DFT (r2SCAN) run on LaNiCuSi2 in P4/nmm, No. 129, (100) slab, 8.2 Å thick finished: surface energy = 1.52 J/m2
DFT-PBEsol run on In2MnZr2S6 in C2/m, No. 12 (remark: not the ground state) finished: lowest optical phonon at the zone centre (negative if imaginary) = 45.52 cm⁻¹
DFT-PBEsol run on TiWRh3Co3 in P-4m2, neutral W-on-Rh antisite (next to 4 Co, 4 Rh and 4 Ti), 32-atom cell finished: density of states within about 0.4 eV of the Fermi level = 0.884 states/eV per atom
rev-vdW-DF2 run on KInBr3 in P-3, No. 147, thallium atom occupying an indium lattice site (site 2 of 2), 1/8 substitution (remark: doubtful: it includes the strain energy of another functional's geometry) finished: substitution energy = 0.79 eV
DFT (r2SCAN) run on Mg3CdZn2O6 in C222, No. 21 finished: lattice constant a = 4.670 Å, lattice constant b = 13.88 Å, lattice constant c = 4.617 Å
HISS run on HInO2 in P213, No. 198 finished: theoretical widest gap near the Fermi level = 4.592 eV, theoretical gap between filled and empty levels = 4.592 eV; vs expt.: HInO2 (phase not stated): band gap = 3.7 eV
r2SCAN+SOC run on CaMgAu2 in R-3m, No. 166 (remark: doubtful: it includes the strain energy of another functional's geometry) finished: formation energy = -0.70 eV/atom
DFT (r2SCAN) run on AlB3N4 in P-43m, No. 215, neutral boron vacancy, supercell of 32 atoms finished: net spin moment of the cell = 3 μB, largest spin moment on one atom = 0.449 μB